First-principles data

DFT-PBEsol run on FeB-type HfSi, (001)-oriented surface, film thickness 5.2 Å finished: surface energy σ = 2.6 J m⁻²
hybrid DFT (HSE06) run on La2ZnCrO6 [R-3], (11-20)-oriented surface, film thickness 5.5 Å (remark: doubtful: it includes the strain energy of another functional's geometry) finished: surface energy σ = 0.7 J m⁻²
DFT (r2SCAN) run on Mg3RhAl3Si2 [P-62m] finished: volume = 17 Å³/atom
r2SCAN+rVV10 run on Zr7CrN8 [R-3m], neutral Cr-on-Zr antisite defect (site 1 of 4), 48-atom simulation cell, with respect to the elemental phases (remark: doubtful: it includes the strain energy of another functional's geometry) finished: defect formation energy = 3.0 eV
r2SCAN+SOC run on ZrPdSb [Pnma], (001)-oriented surface, film thickness 7.9 Å (remark: doubtful: it includes the strain energy of another functional's geometry) finished: surface energy σ = 1.5 J m⁻²
hybrid DFT (HSE06) run on La2Ni2Ga [Cmmm], (100) surface, 5.9 Å film finished: D(E) averaged from about 0.2 eV below to about 0.2 eV above EF = 0.674 states/eV per atom
hybrid DFT (HSE06) run on Ca3AsP2 [P-62m], Ga-for-As substitution, 1/6 substitution finished: calculated largest energy gap near the Fermi level = 0.552 eV, calculated energy separation between the highest filled and lowest empty states = 0.552 eV, net spin magnetic moment per cell = 2 μ_B, maximum spin magnetic moment on a single atom = 0.309 μ_B
mBEEF run on Nb3W4 [R-3m], (10-11) surface, 7.7 Å film (remark: doubtful: it includes the strain energy of another functional's geometry) finished: surface energy σ = 3.4 J m⁻²
DFT-PBEsol run on BaRh2Zn2 [I4/mmm], La-for-Ba substitution, 1/5 substitution finished: substitutional energy = -1.4 eV
PET-MAD-S 1.6 (machine-learned potential) run on Cu4Al3 [R-3], neutral Al vacancy, 28-atom cell, Cu-rich finished: defect formation energy = 0.3 eV
DFT-PBEsol run on ScPS4, Pb-for-Sc substitution in a sheet, 1/6 substitution finished: E_vac − E_VBM = 6.2 eV
DFT (LDA) run on BaCa4Zn [P4/mmm], (110)-oriented surface, film thickness 5.4 Å finished: electron work function = 2.8 eV
DFT-PBEsol run on Ti2O3 [Immm] finished: D(E) averaged from about 0.4 eV below to about 0.4 eV above EF = 0.464 states/eV per atom
DD-RSH-CAM run on La2PbCl2 [P-3m1], neutral Cl vacancy, 30-atom cell (remark: doubtful) finished: net spin magnetic moment per cell = 0.500 μ_B, maximum spin magnetic moment on a single atom = 0.024 μ_B
hybrid DFT (HSE06) run on Ge2TeS6 [C2/m] finished: calculated bandgap energy = 0.5 eV
DFT-PBEsol run on ordered In0.5Ga0.5P [P3m1], (11-20)-oriented surface, film thickness 6.0 Å finished: electron affinity (EA) = 4.5 eV